Calculated properties

Within optPBE-vdW, L10 VPt is found to have a N(E) within ~0.2 eV of EF of 0.766 states/eV per atom and an average vF of 4.230 10⁵ m/s.

LuPo (lutetium polonide) (P63/mmc, no. 194) was studied in WC, where its N(E) within ~0.2 eV of EF equals 0.695 states/eV per atom, its GH equals 26.95 GPa, its VRH Young's modulus equals 70.15 GPa, its C11 equals 88.44 GPa, its C12 equals 41.36 GPa and its C13 equals 43.04 GPa.

Cd3Sn2Se2Te3 (C2/m) was studied in DFT-LDA, where its N(E) within ~0.2 eV of EF equals 0.162 states/eV per atom.

Within MS2, YAu4Ag2 (I4/mmm) is found to have a N(E) within ~0.2 eV of EF of 0.528 states/eV per atom.

Within r2SCAN meta-GGA, ZrVSb (I4/mmm) is found to have a N(E) within ~0.2 eV of EF of 0.567 states/eV per atom, a GH of 50.99 GPa, a VRH Young's modulus of 135.6 GPa, a C11 of 159.9 GPa, a C12 of 111.7 GPa and a C13 of 109.4 GPa.

Hf4N3 (R-3m, no. 166) (biaxially strained by +3% in the (0001) plane, cell otherwise fixed) was studied in WC, where its N(E) within ~0.2 eV of EF equals 0.373 states/eV per atom.

Within r2SCAN meta-GGA, Co2O3 (cobalt sesquioxide) (Cmcm, no. 63) (remark: not the ground state; doubtful) is found to have a N(E) within ~0.2 eV of EF of 0.428 states/eV per atom.

Within LDA (VWN), Cr5Fe3 (Cmmm, no. 65) is found to have a N(E) within ~0.2 eV of EF of 1.183 states/eV per atom, a near-EF spin polarization of 28.15 % and a maximum local spin moment of 1.781 μ_B.

TiNb3CN3 (P3m1, no. 156) was studied in optB88-vdW, where its N(E) within ~0.2 eV of EF equals 0.443 states/eV per atom.

Ga4Bi3Sb (I4mm, no. 107) (cell parameters taken from In4Bi3Sb) was studied in r2SCAN meta-GGA (remark: doubtful: it relaxed to a cell whose proportions differ from the given one's by over 8%), where its N(E) within ~0.2 eV of EF equals 0.387 states/eV per atom, its C11 equals 11.42 GPa, its C12 equals 13.45 GPa, its C13 equals 2.62 GPa, its C33 equals 4.11 GPa and its C44 equals -14.17 GPa.

Within r2SCAN meta-GGA, W3Sn (Pm-3n, no. 223) is found to have a N(E) within ~0.2 eV of EF of 0.509 states/eV per atom.

Within SCAN, TaTi2SiC4 (P3m1, no. 156) is found to have a N(E) within ~0.2 eV of EF of 0.334 states/eV per atom.

Within GGA-PBEsol, Sr2RuCuZn6 (C2/m, no. 12) (under biaxial strain of +2% in the (001) plane) is found to have a N(E) within ~0.2 eV of EF of 0.495 states/eV per atom, a total energy per atom referenced to zero strain of 3.717 meV/atom and an average of the two in-plane principal stresses (tension taken as positive) of 1.437 GPa.

Ir7Cd (Fm-3m, no. 225) was studied in HSE06 hybrid DFT (remark: doubtful), where its N(E) within ~0.2 eV of EF equals 0.538 states/eV per atom.

Within mBEEF, Sr2Pd3MgBi4 (P-4m2, no. 115) (remark: doubtful) is found to have a N(E) within ~0.2 eV of EF of 0.317 states/eV per atom.

Mo2V2C3 (R3m, no. 160) (at 8 GPa) was studied in r2SCAN meta-GGA, where its N(E) within ~0.2 eV of EF equals 0.559 states/eV per atom.